InGaZnO$_4$ (amorphous, low density, 4.75 g/cm³), In atom (bonded to 5 O; 2.95 Å from the defect) at interstitial H (charge +1; as a hydroxyl; nearest metals Ga at 2.5 Å, In at 2.8 Å, In at 2.9 Å, In at 3.0 Å and In at 3.0 Å)
functional: DFT (r2SCAN)
remark: not checked against measurements; a learned potential made the glass; includes a lasting rearrangement of the glass; without the cell's charged background, about 0.2 eV higher per unit of positive charge; with the core hole its sign may differ
initial-state In 1s binding-energy shift (relative to its element's mean in the defect-free film): -0.25 eV
initial-state In 1s binding-energy shift (relative to the same atom without the defect): 0.31 eV